HgZn3S3Te (P3m1, trigonal) was studied in DFT-LDA, where its theoretical energy gap equals 0.0 eV.
Within GGA-PBEsol, the Ti-Ru-Co-Cu compound Ti3RuCoCu (I4/mmm, tetragonal) (+1.5% biaxial strain in the (001) plane) is found to have a magnetic moment per atom of 0.1 μB per atom.